Calculated properties

tetragonal SrCaSF2 (I4mm, no. 107), 1 + 1 superlattice | SevenNet-l3i5+D3(BJ) (machine-learned potential) | formation energy from the elements: -3.3 eV atom⁻¹